Task: estimate the transition-state theory on optB88-vdW//r²SCAN+rVV10 result for trimethylamine adsorbed on bare Ru(0001) (1.01 nm² cell, gas at 10 Pa) (remark: not checked against measurements).
Answer: log₁₀ of the equilibrium fractional surface coverage of the undissociated molecule at 250 °C, reactions excluded -0.7

Q: What does transition-state theory on rev-vdW-DF2//r²SCAN+rVV10 give for SiHCl3 adsorbed on clean Si0.5Ge0.5(100)-p(2×2) with buckled dimers (1.22 nm² cell, gas at 10 Pa) (remark: not checked against measurements; one random arrangement of the alloy)?
A: The log₁₀ of the equilibrium fractional surface coverage of the undissociated molecule at 250 °C, reactions excluded is -8.9.

Task: estimate the transition-state theory on optB88-vdW//r²SCAN+rVV10 result for MoCl5 adsorbed on a full inhibitor layer of 1,2,4-triazole (bound by triazole → C2H3N3*; 2.7 per nm²), less one molecule per cell, on W(110) (clean surface) (1.48 nm² cell, gas at 10 Pa) (remark: not checked against measurements; with estimated vibrations).
Answer: log₁₀ of the equilibrium fractional surface coverage of the undissociated molecule at 400 °C, reactions excluded 0.0

Task: estimate the transition-state theory on ωB97M-V//r²SCAN+rVV10 result for MoO2Cl2 adsorbed on a full inhibitor layer of butylphosphonic acid (bound by BuPO3H2 + OH* → PC4H10O3* + H2O; 5.4 per nm²) on amorphous Al2O3 with 7.2 OH per 100 Å² of surface (1.11 nm² cell, gas at 10 Pa) (remark: not checked against measurements; one patch of a glass that a learned potential made; the reference layer relaxed to a lower form; the slab has a lower form; with estimated vibrations).
Answer: log₁₀ of the equilibrium fractional surface coverage of the undissociated molecule at 400 °C, reactions excluded -9.5

Q: What does transition-state theory on optB88-vdW//r²SCAN+rVV10 give for tricarbonyl(trimethylenemethane)ruthenium adsorbed on a full inhibitor layer of pivalic acid (bound by tBuCOOH → C5H9O2* + ½ H2; 3.9 per nm²), less one molecule per cell, on bare TiN(100) (1.78 nm² cell, gas at 10 Pa) (remark: not checked against measurements; with estimated vibrations)?
A: The log₁₀ of the equilibrium fractional surface coverage of the undissociated molecule at 250 °C, reactions excluded is -8.9.

Task: estimate the transition-state theory on HSE06-D3(BJ)//r²SCAN+rVV10 result for (dimethylamino)trimethylsilane adsorbed on methylated a-SiO2 (SiOCH model) with 2.8 Si-CH3 and 1.4 OH per nm² (1.45 nm² cell, gas at 10 Pa) (remark: not checked against measurements; one patch of a glass that a learned potential made; the slab may have a lower form).
Answer: log₁₀ of the equilibrium fractional surface coverage of the undissociated molecule at 250 °C, reactions excluded -6.3

Q: What does transition-state theory on rev-vdW-DF2//r²SCAN+rVV10 give for tricarbonyl(trimethylenemethane)ruthenium adsorbed on a full inhibitor layer of aniline (bound by aniline → C6H6N* + ½ H2; 2.6 per nm²) on Mo(110) (clean surface) (1.54 nm² cell, gas at 10 Pa) (remark: not checked against measurements; with estimated vibrations)?
A: The log₁₀ of the equilibrium fractional surface coverage of the undissociated molecule at 250 °C, reactions excluded is -10.3.

Task: estimate the transition-state theory on ωB97M-V//r²SCAN+rVV10 result for dichlorobis(cyclopentadienyl)hafnium adsorbed on a full inhibitor layer of acetic acid (bound by AcOH + NH2* → C2H3O2* + NH3; 4.3 per nm²) on amorphous Si3N4 film surface with NH2 and NH site densities of 4.3 and 4.3 nm⁻², respectively (1.16 nm² cell, gas at 10 Pa) (remark: not checked against measurements; one patch of a glass that a learned potential made; the slab has a lower form; with estimated vibrations).
Answer: log₁₀ of the equilibrium fractional surface coverage of the undissociated molecule at 250 °C, reactions excluded -4.2

Q: What does transition-state theory on HSE06-D3(BJ)//r²SCAN+rVV10 give for bis(cyclopentadienyl)dimethylhafnium adsorbed on a full inhibitor layer of trimethoxy(propyl)silane (bound by Si(nPr)(OMe)3 + H* → SiC5H13O2* + CH4O; 2.5 per nm²) on amorphous HfO2 with 6.7 OH per 100 Å² of surface (1.19 nm² cell, gas at 10 Pa) (remark: not checked against measurements; one patch of a glass that a learned potential made; with estimated vibrations)?
A: The log₁₀ of the equilibrium fractional surface coverage of the undissociated molecule at 250 °C, reactions excluded is -7.8.

Task: estimate the transition-state theory on r²SCAN+rVV10 result for (cyclopentadienyl)tris(dimethylamido)hafnium adsorbed on a full inhibitor layer of pyridine (bound by pyridine → C5H4N* + ½ H2; 4.7 per nm²) on Cu(111) (clean surface) (1.48 nm² cell, gas at 10 Pa) (remark: not checked against measurements; with estimated vibrations).
Answer: log₁₀ of the equilibrium fractional surface coverage of the undissociated molecule at 250 °C, reactions excluded -9.9

Q: What does transition-state theory on HSE06-D3(BJ)//r²SCAN+rVV10 give for MoCl5 adsorbed on a full inhibitor layer of bis(dimethylamino)dimethylsilane (bound by SiMe2(NMe2)2 + H* → SiC4H12N* + C2H7N; 2.3 per nm²) on hydroxylated monoclinic ZrO2(-111), with 4.5 bridging OH per nm² (1.33 nm² cell, gas at 10 Pa) (remark: not checked against measurements; the reference layer relaxed to a lower form; with estimated vibrations)?
A: The log₁₀ of the equilibrium fractional surface coverage of the undissociated molecule at 400 °C, reactions excluded is -9.6.

Task: estimate the transition-state theory on r²SCAN+rVV10 result for WF6 adsorbed on disordered RuO2 layer on Ru(0001), with 3.8 OH per nm² (a model of ruthenium's native oxide) (1.57 nm² cell, gas at 10 Pa) (remark: not checked against measurements; includes a rearrangement of the surface; one patch of a glass that a learned potential made).
Answer: log₁₀ of the equilibrium fractional surface coverage of the undissociated molecule at 250 °C, reactions excluded -1.5

Task: estimate the transition-state theory on rev-vdW-DF2//r²SCAN+rVV10 result for bis(acetylacetonato)dioxomolybdenum adsorbed on amorphous TiO2 with 4.1 OH per 100 Å² of surface (1.46 nm² cell, gas at 10 Pa) (remark: not checked against measurements; a lower, reacted state exists; one patch of a glass that a learned potential made).
Answer: log₁₀ of the equilibrium fractional surface coverage of the undissociated molecule at 250 °C, reactions excluded -2.8

Q: What does transition-state theory on HSE06-D3(BJ)//r²SCAN+rVV10 give for butylphosphonic acid adsorbed on H-terminated Si(100)-(2×1), one H per surface dimer atom (1.18 nm² cell, gas at 10 Pa) (remark: not checked against measurements)?
A: The log₁₀ of the equilibrium fractional surface coverage of the undissociated molecule at 250 °C, reactions excluded is -7.5.

Q: What does transition-state theory on r²SCAN+rVV10 give for tricarbonyl(trimethylenemethane)ruthenium adsorbed on bare C54-TiSi2(001) (1.57 nm² cell, gas at 10 Pa) (remark: not checked against measurements; the slab has a lower form)?
A: The log₁₀ of the equilibrium fractional surface coverage of the undissociated molecule at 250 °C, reactions excluded is 0.0.